Relaxed structures from a DFT study of Ge on Si's site at the Si core of the basal 30° Shockley partial in SiC (P63mc)

They can include metastable forms and reference structures, such as a clean host or a free molecule. Learned potentials proposed many of the starting structures, and made any amorphous part.

The defect in the perfect supercell (C448GeSi447), relaxed in r2SCAN:
896
Lattice="18.6574 -20.1532 -1.5388 18.6574 20.1532 1.5388 0 0 12.3107" pbc="T T T"
Ge 18.657 -20.148 -1.539
Si 17.765 -17.618 0.007
C 17.766 -15.728 0.004
Si 15.99 -15.111 0.001
Si 21.325 -15.111 0.001
C 15.991 -13.223 0
C 21.324 -13.223 0.001
Si 14.214 -12.594 0
Si 19.546 -12.594 0
Si 24.877 -12.596 0
C 14.215 -10.7 0
C 19.546 -10.699 0
C 24.877 -10.701 0
Si 10.661 -10.078 0
Si 15.992 -10.076 0
Si 21.323 -10.076 0
Si 26.653 -10.078 0
C 10.662 -8.189 0
C 15.992 -8.188 0
C 21.323 -8.188 0
C 26.653 -8.189 0
Si 7.108 -7.559 0
Si 12.439 -7.558 0
Si 17.769 -7.557 0
Si 23.1 -7.558 0
Si 28.43 -7.559 0
C 7.109 -5.664 0
C 12.439 -5.663 0
C 17.769 -5.663 0
C 23.1 -5.663 0
C 28.43 -5.664 0
Si 5.332 -5.041 0
Si 10.662 -5.04 0
Si 15.992 -5.039 0
Si 21.323 -5.039 0
Si 26.653 -5.04 0
Si 31.983 -5.041 0
C 5.332 -3.152 0
C 10.662 -3.151 0
C 15.992 -3.151 0
C 21.323 -3.151 0
C 26.653 -3.151 0
C 31.982 -3.152 0
Si 3.555 -2.523 0
Si 8.886 -2.52 0
Si 14.216 -2.52 0
Si 19.546 -2.52 0
Si 24.876 -2.52 0
Si 30.205 -2.52 0
C 3.555 -0.627 0
C 8.886 -0.625 0
C 14.216 -0.625 0
C 19.546 -0.625 0
C 24.876 -0.625 0
C 30.204 -0.625 0
C 35.474 -0.647 0
Si 5.332 -0.002 0
Si 10.663 -0.002 0
Si 15.992 -0.001 0
Si 21.323 -0.001 0
Si 26.652 -0.001 0
Si 31.98 -0.002 0
C 18.657 -18.265 1.538
Si 20.435 -17.633 1.539
C 15.102 -15.739 1.539
C 20.434 -15.738 1.538
Si 18.658 -15.111 1.541
C 13.326 -13.227 1.539
C 18.658 -13.223 1.54
C 23.989 -13.227 1.539
Si 16.88 -12.594 1.539
Si 22.212 -12.594 1.54
C 11.55 -10.701 1.539
C 16.881 -10.7 1.539
C 22.212 -10.7 1.539
Si 13.326 -10.077 1.539
Si 18.658 -10.076 1.539
Si 23.988 -10.077 1.539
C 7.997 -8.19 1.539
C 13.327 -8.189 1.539
C 18.657 -8.188 1.539
C 23.988 -8.189 1.539
C 29.318 -8.19 1.539
Si 9.773 -7.558 1.539
Si 15.104 -7.557 1.539
Si 20.434 -7.557 1.539
Si 25.765 -7.558 1.539
C 9.774 -5.664 1.539
C 15.104 -5.663 1.539
C 20.434 -5.663 1.539
C 25.765 -5.663 1.539
C 31.095 -5.664 1.539
Si 7.997 -5.04 1.539
Si 13.327 -5.039 1.539
Si 18.657 -5.039 1.539
Si 23.988 -5.039 1.539
Si 29.318 -5.04 1.539
C 7.998 -3.151 1.539
C 13.327 -3.151 1.539
C 18.657 -3.151 1.539
C 23.988 -3.151 1.539
C 29.317 -3.151 1.539
Si 6.221 -2.521 1.539
Si 11.551 -2.52 1.539
Si 16.881 -2.52 1.539
Si 22.211 -2.52 1.539
Si 27.541 -2.52 1.539
Si 32.869 -2.522 1.541
C 6.221 -0.626 1.539
C 11.551 -0.625 1.539
C 16.881 -0.625 1.539
C 22.211 -0.625 1.539
C 27.54 -0.625 1.539
C 32.861 -0.626 1.544
Si 2.679 -0.003 1.548
Si 7.998 -0.002 1.539
Si 13.328 -0.001 1.539
Si 18.658 -0.001 1.539
Si 23.987 -0.001 1.539
Si 29.316 -0.002 1.539
Si 34.634 -0.003 1.545
C 2.666 1.888 1.538
C 7.997 1.887 1.539
C 13.327 1.887 1.539
C 18.657 1.887 1.539
C 23.988 1.887 1.539
C 29.318 1.887 1.539
C 34.649 1.888 1.539
Si 4.444 2.519 1.539
Si 9.774 2.518 1.539
Si 15.104 2.518 1.539
Si 20.434 2.518 1.539
Si 25.764 2.518 1.539
Si 31.095 2.519 1.539
C 4.443 4.414 1.539
C 9.773 4.413 1.539
C 15.104 4.413 1.539
C 20.434 4.413 1.539
C 25.765 4.413 1.539
C 31.095 4.413 1.539
Si 7.997 5.037 1.539
Si 13.327 5.037 1.539
Si 18.657 5.037 1.539
Si 23.988 5.037 1.539
Si 29.318 5.037 1.539
C 7.996 6.926 1.539
C 13.327 6.925 1.539
C 18.657 6.925 1.539
C 23.988 6.925 1.539
C 29.318 6.926 1.539
Si 11.55 7.556 1.539
Si 16.881 7.556 1.539
Si 22.211 7.556 1.539
Si 27.542 7.557 1.539
C 11.55 9.451 1.539
C 16.881 9.451 1.539
C 22.211 9.451 1.539
C 27.542 9.451 1.539
Si 13.327 10.074 1.539
Si 18.658 10.074 1.539
Si 23.988 10.074 1.539
C 13.326 11.963 1.539
C 18.657 11.963 1.539
C 23.989 11.962 1.539
Si 15.103 12.593 1.539
Si 20.434 12.594 1.539
C 15.102 14.487 1.539
C 20.434 14.489 1.539
Si 18.657 15.116 1.539
C 18.657 17.01 1.539
Si 16.868 17.622 1.539
C 0.921 -0.647 1.593
Si 17.769 -17.634 3.078
C 17.769 -15.739 3.078
Si 15.992 -15.115 3.078
Si 21.323 -15.115 3.078
C 15.992 -13.226 3.078
C 21.323 -13.226 3.078
Si 14.215 -12.596 3.078
Si 19.547 -12.594 3.078
Si 24.877 -12.596 3.078
C 14.215 -10.701 3.078
C 19.546 -10.7 3.078
C 24.877 -10.701 3.078
Si 10.661 -10.078 3.078
Si 15.992 -10.077 3.078
Si 21.323 -10.076 3.078
Si 26.654 -10.078 3.078
C 10.662 -8.189 3.078
C 15.992 -8.188 3.078
C 21.323 -8.188 3.078
C 26.653 -8.189 3.078
Si 7.108 -7.559 3.078
Si 12.438 -7.558 3.078
Si 17.769 -7.557 3.078
Si 23.1 -7.558 3.078
Si 28.43 -7.559 3.078
C 7.109 -5.664 3.078
C 12.439 -5.663 3.078
C 17.769 -5.663 3.078
C 23.1 -5.663 3.078
C 28.43 -5.664 3.078
Si 5.332 -5.041 3.078
Si 10.662 -5.04 3.078
Si 15.992 -5.039 3.078
Si 21.323 -5.039 3.078
Si 26.653 -5.04 3.078
Si 31.983 -5.041 3.078
C 5.334 -3.152 3.078
C 10.662 -3.151 3.078
C 15.992 -3.151 3.078
C 21.323 -3.151 3.078
C 26.652 -3.151 3.078
C 31.982 -3.153 3.079
Si 3.557 -2.522 3.079
Si 8.886 -2.52 3.078
Si 14.216 -2.52 3.078
Si 19.546 -2.52 3.078
Si 24.876 -2.52 3.078
Si 30.205 -2.521 3.079
C 3.565 -0.626 3.083
C 8.886 -0.625 3.078
C 14.216 -0.625 3.078
C 19.546 -0.625 3.078
C 24.875 -0.625 3.078
C 30.202 -0.626 3.079
C 35.538 -0.627 3.077
Si 0.002 -0.003 3.091
Si 5.337 -0.002 3.08
Si 10.663 -0.002 3.078
Si 15.993 -0.001 3.078
Si 21.322 -0.001 3.078
Si 26.652 -0.001 3.078
Si 31.978 -0.002 3.08
C 5.333 1.888 3.078
C 10.662 1.887 3.078
C 15.992 1.887 3.078
C 21.323 1.887 3.078
C 26.653 1.887 3.078
C 31.982 1.888 3.078
Si 7.109 2.519 3.078
Si 12.439 2.518 3.078
Si 17.769 2.518 3.078
Si 23.099 2.518 3.078
Si 28.429 2.519 3.078
Si 33.759 2.519 3.078
C 7.109 4.413 3.078
C 12.439 4.413 3.078
C 17.769 4.413 3.078
C 23.1 4.413 3.078
C 28.43 4.413 3.078
Si 5.332 5.037 3.078
Si 10.662 5.037 3.078
Si 15.992 5.037 3.078
Si 21.323 5.037 3.078
Si 26.653 5.037 3.078
Si 31.983 5.038 3.078
C 10.662 6.925 3.078
C 15.992 6.925 3.078
C 21.323 6.925 3.078
C 26.653 6.925 3.078
Si 8.885 7.557 3.078
Si 14.215 7.556 3.078
Si 19.546 7.556 3.078
Si 24.876 7.556 3.078
Si 30.207 7.557 3.078
C 8.884 9.451 3.078
C 14.215 9.451 3.078
C 19.546 9.451 3.078
C 24.877 9.451 3.078
Si 10.661 10.075 3.078
Si 15.992 10.074 3.078
Si 21.323 10.074 3.078
Si 26.654 10.075 3.078
C 15.992 11.963 3.078
C 21.323 11.963 3.078
Si 12.438 12.594 3.078
Si 17.769 12.594 3.077
Si 23.101 12.593 3.078
C 17.769 14.489 3.078
C 23.102 14.487 3.078
Si 15.99 15.109 3.079
Si 21.325 15.109 3.078
C 15.988 16.995 3.081
C 21.328 16.995 3.079
Si 19.552 17.622 3.087
C 18.657 -18.265 4.616
Si 20.435 -17.635 4.616
C 15.103 -15.74 4.617
C 20.434 -15.739 4.616
Si 18.658 -15.115 4.617
C 13.327 -13.227 4.617
C 18.658 -13.226 4.616
C 23.989 -13.227 4.616
Si 16.881 -12.595 4.617
Si 22.212 -12.595 4.616
C 11.55 -10.702 4.617
C 16.881 -10.701 4.617
C 22.212 -10.701 4.616
Si 13.327 -10.077 4.617
Si 18.658 -10.076 4.617
Si 23.988 -10.077 4.617
C 7.996 -8.19 4.617
C 13.327 -8.189 4.617
C 18.657 -8.188 4.617
C 23.988 -8.189 4.617
C 29.318 -8.19 4.617
Si 9.773 -7.558 4.617
Si 15.104 -7.558 4.617
Si 20.434 -7.557 4.617
Si 25.765 -7.558 4.617
C 9.774 -5.664 4.617
C 15.104 -5.663 4.617
C 20.434 -5.663 4.617
C 25.765 -5.663 4.617
C 31.094 -5.665 4.617
Si 7.997 -5.04 4.617
Si 13.327 -5.039 4.617
Si 18.657 -5.039 4.617
Si 23.988 -5.039 4.617
Si 29.318 -5.04 4.617
C 7.998 -3.151 4.617
C 13.328 -3.151 4.617
C 18.657 -3.151 4.617
C 23.988 -3.151 4.616
C 29.317 -3.152 4.617
Si 6.222 -2.52 4.617
Si 11.551 -2.52 4.617
Si 16.881 -2.52 4.617
Si 22.211 -2.52 4.616
Si 27.541 -2.52 4.617
Si 32.871 -2.521 4.617
C 0.89 -0.626 4.624
C 6.224 -0.626 4.618
C 11.551 -0.625 4.616
C 16.881 -0.625 4.617
C 22.211 -0.625 4.616
C 27.54 -0.625 4.617
C 32.871 -0.626 4.617
Si 2.668 -0.002 4.618
Si 8 -0.001 4.617
Si 13.328 -0.001 4.617
Si 18.658 -0.001 4.617
Si 23.987 -0.001 4.617
Si 29.316 -0.001 4.617
Si 34.648 -0.002 4.617
C 2.666 1.887 4.616
C 7.998 1.887 4.617
C 13.327 1.887 4.617
C 18.657 1.887 4.617
C 23.987 1.887 4.617
C 29.317 1.887 4.617
C 34.649 1.888 4.617
Si 4.443 2.518 4.617
Si 9.774 2.518 4.617
Si 15.104 2.518 4.617
Si 20.434 2.518 4.617
Si 25.764 2.518 4.617
Si 31.094 2.519 4.617
C 4.443 4.413 4.617
C 9.774 4.413 4.617
C 15.104 4.413 4.617
C 20.434 4.413 4.617
C 25.765 4.413 4.617
C 31.095 4.414 4.617
Si 7.997 5.037 4.617
Si 13.327 5.037 4.617
Si 18.657 5.037 4.617
Si 23.988 5.037 4.617
Si 29.318 5.037 4.617
C 7.997 6.926 4.617
C 13.327 6.925 4.617
C 18.657 6.925 4.617
C 23.988 6.925 4.617
C 29.318 6.926 4.617
Si 11.55 7.556 4.617
Si 16.881 7.556 4.617
Si 22.211 7.556 4.617
Si 27.542 7.557 4.617
C 11.55 9.451 4.617
C 16.881 9.45 4.617
C 22.211 9.451 4.617
C 27.542 9.451 4.617
Si 13.326 10.074 4.617
Si 18.657 10.074 4.617
Si 23.988 10.074 4.617
C 13.326 11.963 4.617
C 18.657 11.963 4.617
C 23.989 11.963 4.617
Si 15.103 12.593 4.617
Si 20.435 12.593 4.617
C 15.102 14.487 4.618
C 20.435 14.487 4.617
Si 18.657 15.109 4.618
C 18.656 16.995 4.62
Si 16.88 17.63 4.617
Si 17.769 -17.634 6.155
C 17.769 -15.738 6.155
Si 15.992 -15.115 6.155
Si 21.323 -15.115 6.155
C 15.992 -13.226 6.155
C 21.323 -13.226 6.155
Si 14.215 -12.596 6.155
Si 19.547 -12.594 6.155
Si 24.877 -12.596 6.155
C 14.215 -10.701 6.155
C 19.546 -10.7 6.155
C 24.877 -10.701 6.155
Si 10.661 -10.078 6.155
Si 15.992 -10.077 6.155
Si 21.323 -10.076 6.155
Si 26.654 -10.078 6.155
C 10.662 -8.189 6.155
C 15.992 -8.188 6.155
C 21.323 -8.188 6.155
C 26.653 -8.189 6.155
Si 7.108 -7.559 6.155
Si 12.438 -7.558 6.155
Si 17.769 -7.557 6.155
Si 23.1 -7.558 6.155
Si 28.43 -7.559 6.155
C 7.108 -5.664 6.155
C 12.439 -5.663 6.155
C 17.769 -5.663 6.155
C 23.1 -5.663 6.155
C 28.429 -5.664 6.155
Si 5.332 -5.04 6.155
Si 10.662 -5.04 6.155
Si 15.992 -5.039 6.155
Si 21.323 -5.039 6.155
Si 26.653 -5.04 6.155
Si 31.983 -5.041 6.155
C 5.332 -3.151 6.155
C 10.663 -3.151 6.155
C 15.992 -3.151 6.155
C 21.323 -3.151 6.155
C 26.652 -3.151 6.155
C 31.983 -3.152 6.155
Si 3.555 -2.52 6.155
Si 8.887 -2.52 6.155
Si 14.216 -2.52 6.155
Si 19.546 -2.52 6.155
Si 24.876 -2.52 6.155
Si 30.206 -2.52 6.155
C 3.557 -0.626 6.155
C 8.888 -0.625 6.155
C 14.216 -0.625 6.155
C 19.546 -0.625 6.155
C 24.875 -0.625 6.155
C 30.205 -0.625 6.155
C 35.537 -0.626 6.155
Si 0 -0.002 6.155
Si 5.334 -0.002 6.155
Si 10.664 -0.001 6.155
Si 15.992 -0.001 6.155
Si 21.322 -0.001 6.155
Si 26.651 -0.001 6.155
Si 31.983 -0.002 6.155
C 5.332 1.887 6.155
C 10.663 1.887 6.155
C 15.992 1.887 6.155
C 21.323 1.887 6.155
C 26.652 1.887 6.155
C 31.983 1.887 6.155
Si 7.109 2.518 6.155
Si 12.439 2.518 6.155
Si 17.769 2.518 6.155
Si 23.099 2.518 6.155
Si 28.429 2.519 6.155
Si 33.76 2.518 6.155
C 7.108 4.413 6.155
C 12.439 4.413 6.155
C 17.769 4.413 6.155
C 23.1 4.413 6.155
C 28.43 4.413 6.155
Si 5.331 5.037 6.155
Si 10.662 5.037 6.155
Si 15.992 5.036 6.155
Si 21.323 5.037 6.155
Si 26.653 5.037 6.155
Si 31.983 5.037 6.155
C 10.662 6.925 6.155
C 15.992 6.925 6.155
C 21.323 6.925 6.155
C 26.653 6.926 6.155
Si 8.885 7.557 6.155
Si 14.215 7.556 6.155
Si 19.546 7.556 6.155
Si 24.876 7.556 6.155
Si 30.207 7.557 6.155
C 8.884 9.451 6.155
C 14.215 9.45 6.155
C 19.546 9.45 6.155
C 24.877 9.451 6.155
Si 10.661 10.075 6.155
Si 15.992 10.074 6.156
Si 21.323 10.074 6.155
Si 26.654 10.075 6.155
C 15.992 11.962 6.156
C 21.323 11.963 6.155
Si 12.438 12.594 6.156
Si 17.768 12.592 6.156
Si 23.1 12.594 6.155
C 17.768 14.486 6.156
C 23.1 14.489 6.155
Si 15.991 15.111 6.156
Si 21.323 15.112 6.155
C 15.991 17 6.156
C 21.324 17.001 6.156
Si 19.546 17.631 6.157
C 18.657 -18.265 7.695
Si 20.435 -17.633 7.694
C 15.102 -15.739 7.694
C 20.434 -15.738 7.695
Si 18.657 -15.111 7.692
C 13.326 -13.227 7.694
C 18.658 -13.223 7.693
C 23.989 -13.227 7.694
Si 16.88 -12.594 7.694
Si 22.212 -12.594 7.693
C 11.55 -10.701 7.694
C 16.881 -10.7 7.694
C 22.212 -10.7 7.694
Si 13.327 -10.077 7.694
Si 18.658 -10.076 7.694
Si 23.988 -10.077 7.694
C 7.997 -8.19 7.694
C 13.327 -8.189 7.694
C 18.657 -8.188 7.694
C 23.988 -8.189 7.694
C 29.318 -8.19 7.694
Si 9.773 -7.558 7.694
Si 15.104 -7.557 7.694
Si 20.434 -7.557 7.694
Si 25.765 -7.558 7.694
C 9.774 -5.664 7.694
C 15.104 -5.663 7.694
C 20.434 -5.663 7.694
C 25.765 -5.663 7.694
C 31.094 -5.665 7.694
Si 7.997 -5.04 7.694
Si 13.327 -5.039 7.694
Si 18.657 -5.039 7.694
Si 23.988 -5.039 7.694
Si 29.318 -5.04 7.694
C 7.998 -3.151 7.694
C 13.328 -3.151 7.694
C 18.657 -3.151 7.694
C 23.988 -3.151 7.694
C 29.317 -3.152 7.694
Si 6.222 -2.52 7.694
Si 11.551 -2.52 7.694
Si 16.881 -2.52 7.694
Si 22.211 -2.52 7.694
Si 27.541 -2.52 7.694
Si 32.871 -2.521 7.694
C 0.89 -0.627 7.687
C 6.224 -0.626 7.693
C 11.551 -0.625 7.694
C 16.881 -0.625 7.694
C 22.211 -0.625 7.694
C 27.54 -0.625 7.694
C 32.871 -0.626 7.694
Si 2.668 -0.002 7.693
Si 8 -0.001 7.694
Si 13.328 -0.001 7.694
Si 18.658 -0.001 7.694
Si 23.987 -0.001 7.694
Si 29.316 -0.001 7.693
Si 34.648 -0.002 7.694
C 2.666 1.887 7.694
C 7.998 1.887 7.694
C 13.327 1.887 7.694
C 18.657 1.887 7.694
C 23.987 1.887 7.694
C 29.317 1.887 7.694
C 34.649 1.887 7.694
Si 4.443 2.518 7.694
Si 9.774 2.519 7.694
Si 15.104 2.518 7.694
Si 20.434 2.518 7.694
Si 25.764 2.518 7.694
Si 31.094 2.519 7.694
C 4.443 4.413 7.694
C 9.774 4.413 7.694
C 15.104 4.413 7.694
C 20.434 4.413 7.694
C 25.765 4.413 7.694
C 31.095 4.414 7.694
Si 7.997 5.037 7.694
Si 13.327 5.037 7.694
Si 18.657 5.036 7.694
Si 23.988 5.037 7.694
Si 29.318 5.037 7.694
C 7.997 6.926 7.694
C 13.327 6.925 7.694
C 18.657 6.925 7.694
C 23.988 6.925 7.694
C 29.318 6.926 7.694
Si 11.55 7.556 7.694
Si 16.881 7.556 7.694
Si 22.211 7.556 7.694
Si 27.542 7.557 7.694
C 11.55 9.451 7.694
C 16.881 9.45 7.694
C 22.211 9.451 7.694
C 27.542 9.451 7.694
Si 13.326 10.074 7.694
Si 18.658 10.074 7.694
Si 23.988 10.075 7.694
C 13.326 11.963 7.694
C 18.658 11.962 7.694
C 23.988 11.963 7.694
Si 15.103 12.593 7.694
Si 20.434 12.594 7.694
C 15.102 14.488 7.694
C 20.434 14.488 7.694
Si 18.657 15.111 7.694
C 18.657 16.999 7.694
Si 16.88 17.632 7.694
Si 17.765 -17.618 9.227
C 17.766 -15.728 9.228
Si 15.99 -15.111 9.232
Si 21.325 -15.111 9.232
C 15.991 -13.223 9.233
C 21.324 -13.223 9.232
Si 14.214 -12.594 9.233
Si 19.546 -12.594 9.233
Si 24.877 -12.596 9.233
C 14.215 -10.7 9.233
C 19.546 -10.699 9.233
C 24.877 -10.701 9.233
Si 10.661 -10.078 9.233
Si 15.992 -10.076 9.233
Si 21.323 -10.076 9.233
Si 26.653 -10.078 9.233
C 10.662 -8.189 9.233
C 15.992 -8.188 9.233
C 21.323 -8.188 9.233
C 26.653 -8.189 9.233
Si 7.108 -7.559 9.233
Si 12.439 -7.558 9.233
Si 17.769 -7.557 9.233
Si 23.1 -7.558 9.233
Si 28.43 -7.559 9.233
C 7.109 -5.664 9.233
C 12.439 -5.663 9.233
C 17.769 -5.663 9.233
C 23.1 -5.663 9.233
C 28.43 -5.664 9.233
Si 5.332 -5.041 9.233
Si 10.662 -5.04 9.233
Si 15.992 -5.039 9.233
Si 21.323 -5.039 9.233
Si 26.653 -5.04 9.233
Si 31.983 -5.041 9.233
C 5.333 -3.152 9.232
C 10.662 -3.151 9.233
C 15.992 -3.151 9.233
C 21.323 -3.151 9.233
C 26.652 -3.151 9.233
C 31.982 -3.153 9.232
Si 3.557 -2.522 9.232
Si 8.886 -2.52 9.233
Si 14.216 -2.52 9.233
Si 19.546 -2.52 9.233
Si 24.876 -2.52 9.233
Si 30.205 -2.521 9.232
C 3.565 -0.626 9.227
C 8.886 -0.625 9.233
C 14.216 -0.625 9.233
C 19.546 -0.625 9.233
C 24.875 -0.625 9.233
C 30.202 -0.626 9.231
C 35.538 -0.627 9.234
Si 0.002 -0.003 9.219
Si 5.337 -0.002 9.23
Si 10.663 -0.001 9.233
Si 15.992 -0.001 9.233
Si 21.322 -0.001 9.233
Si 26.652 -0.001 9.233
Si 31.978 -0.002 9.23
C 5.333 1.888 9.233
C 10.662 1.887 9.233
C 15.992 1.887 9.233
C 21.323 1.887 9.233
C 26.653 1.887 9.233
C 31.982 1.888 9.232
Si 7.109 2.519 9.233
Si 12.439 2.518 9.233
Si 17.769 2.518 9.233
Si 23.099 2.518 9.233
Si 28.429 2.519 9.233
Si 33.759 2.519 9.233
C 7.109 4.413 9.233
C 12.439 4.413 9.233
C 17.769 4.413 9.233
C 23.1 4.413 9.233
C 28.43 4.413 9.233
Si 5.332 5.037 9.233
Si 10.662 5.037 9.233
Si 15.992 5.036 9.233
Si 21.323 5.037 9.233
Si 26.653 5.037 9.233
Si 31.983 5.038 9.233
C 10.662 6.925 9.233
C 15.992 6.925 9.233
C 21.323 6.925 9.233
C 26.653 6.925 9.233
Si 8.885 7.557 9.233
Si 14.215 7.556 9.233
Si 19.546 7.556 9.233
Si 24.876 7.556 9.233
Si 30.207 7.557 9.233
C 8.884 9.451 9.233
C 14.215 9.45 9.233
C 19.546 9.45 9.233
C 24.877 9.451 9.233
Si 10.661 10.075 9.233
Si 15.992 10.074 9.233
Si 21.323 10.074 9.233
Si 26.654 10.075 9.233
C 15.992 11.962 9.233
C 21.323 11.963 9.233
Si 12.438 12.594 9.233
Si 17.768 12.592 9.233
Si 23.1 12.594 9.233
C 17.768 14.486 9.232
C 23.1 14.489 9.233
Si 15.991 15.111 9.233
Si 21.323 15.112 9.233
C 15.991 17 9.233
C 21.324 17.001 9.233
Si 19.546 17.631 9.231
C 0.921 -0.647 10.718
C 18.657 -18.193 10.772
Si 20.442 -17.618 10.772
C 15.104 -15.738 10.772
C 20.44 -15.728 10.772
Si 18.657 -15.112 10.772
C 13.326 -13.226 10.772
C 18.657 -13.224 10.772
C 23.988 -13.227 10.772
Si 16.88 -12.594 10.772
Si 22.212 -12.594 10.772
C 11.55 -10.701 10.772
C 16.88 -10.699 10.772
C 22.211 -10.7 10.772
Si 13.326 -10.077 10.772
Si 18.657 -10.076 10.772
Si 23.988 -10.077 10.772
C 7.997 -8.19 10.772
C 13.327 -8.188 10.772
C 18.657 -8.188 10.772
C 23.988 -8.189 10.772
C 29.318 -8.19 10.772
Si 9.773 -7.558 10.772
Si 15.104 -7.557 10.772
Si 20.434 -7.557 10.772
Si 25.765 -7.558 10.772
C 9.774 -5.664 10.772
C 15.104 -5.663 10.772
C 20.434 -5.663 10.772
C 25.765 -5.663 10.772
C 31.095 -5.664 10.772
Si 7.997 -5.04 10.772
Si 13.327 -5.039 10.772
Si 18.657 -5.039 10.772
Si 23.988 -5.039 10.772
Si 29.318 -5.04 10.772
C 7.998 -3.151 10.772
C 13.327 -3.151 10.772
C 18.657 -3.151 10.772
C 23.988 -3.151 10.772
C 29.317 -3.151 10.772
Si 6.221 -2.521 10.772
Si 11.551 -2.52 10.772
Si 16.881 -2.52 10.772
Si 22.211 -2.52 10.772
Si 27.541 -2.52 10.772
Si 32.869 -2.522 10.77
C 6.221 -0.626 10.772
C 11.551 -0.625 10.772
C 16.881 -0.625 10.772
C 22.211 -0.625 10.772
C 27.54 -0.625 10.772
C 32.861 -0.626 10.767
Si 2.679 -0.003 10.763
Si 7.998 -0.002 10.772
Si 13.328 -0.001 10.772
Si 18.658 -0.001 10.772
Si 23.987 -0.001 10.772
Si 29.316 -0.002 10.771
Si 34.634 -0.003 10.766
C 2.666 1.888 10.772
C 7.997 1.887 10.772
C 13.327 1.887 10.772
C 18.657 1.887 10.772
C 23.988 1.887 10.772
C 29.318 1.887 10.772
C 34.649 1.888 10.772
Si 4.444 2.519 10.771
Si 9.774 2.518 10.772
Si 15.104 2.518 10.772
Si 20.434 2.518 10.772
Si 25.764 2.518 10.772
Si 31.095 2.519 10.772
C 4.443 4.414 10.771
C 9.773 4.413 10.772
C 15.104 4.413 10.772
C 20.434 4.413 10.772
C 25.765 4.413 10.772
C 31.095 4.413 10.772
Si 7.997 5.037 10.772
Si 13.327 5.037 10.772
Si 18.657 5.037 10.772
Si 23.988 5.037 10.772
Si 29.318 5.037 10.772
C 7.996 6.926 10.772
C 13.327 6.925 10.772
C 18.657 6.925 10.772
C 23.988 6.925 10.772
C 29.318 6.926 10.772
Si 11.55 7.556 10.772
Si 16.881 7.556 10.772
Si 22.211 7.556 10.772
Si 27.542 7.557 10.772
C 11.55 9.451 10.772
C 16.881 9.45 10.772
C 22.211 9.451 10.772
C 27.542 9.451 10.772
Si 13.326 10.074 10.772
Si 18.657 10.074 10.772
Si 23.988 10.074 10.772
C 13.326 11.963 10.772
C 18.657 11.963 10.772
C 23.989 11.963 10.772
Si 15.103 12.593 10.771
Si 20.435 12.593 10.772
C 15.102 14.486 10.771
C 20.435 14.487 10.771
Si 18.657 15.109 10.77
C 18.656 16.995 10.768
Si 16.88 17.63 10.772
C 5.332 1.887 12.311
C 10.662 1.887 12.311
C 15.992 1.887 12.311
C 21.323 1.887 12.311
C 26.653 1.887 12.311
C 31.983 1.887 12.311
Si 7.109 2.518 12.311
Si 12.439 2.518 12.311
Si 17.769 2.518 12.311
Si 23.099 2.518 12.311
Si 28.43 2.518 12.311
Si 33.76 2.52 12.311
C 7.108 4.413 12.311
C 12.439 4.413 12.311
C 17.769 4.413 12.311
C 23.1 4.413 12.311
C 28.43 4.413 12.311
Si 5.332 5.038 12.311
Si 10.662 5.037 12.311
Si 15.992 5.037 12.311
Si 21.323 5.037 12.311
Si 26.653 5.037 12.311
Si 31.983 5.038 12.311
C 10.662 6.925 12.311
C 15.992 6.925 12.311
C 21.323 6.925 12.311
C 26.653 6.925 12.311
Si 8.885 7.557 12.311
Si 14.215 7.556 12.311
Si 19.546 7.556 12.311
Si 24.877 7.556 12.311
Si 30.207 7.557 12.311
C 8.884 9.451 12.311
C 14.215 9.451 12.311
C 19.546 9.451 12.311
C 24.877 9.451 12.311
Si 10.661 10.075 12.311
Si 15.992 10.074 12.311
Si 21.323 10.074 12.311
Si 26.654 10.075 12.311
C 15.992 11.963 12.311
C 21.323 11.963 12.311
Si 12.438 12.594 12.311
Si 17.769 12.594 12.311
Si 23.101 12.593 12.311
C 17.769 14.489 12.311
C 23.102 14.487 12.311
Si 15.99 15.109 12.309
Si 21.325 15.109 12.31
C 15.988 16.995 12.308
C 21.328 16.995 12.309
Si 19.552 17.622 12.301
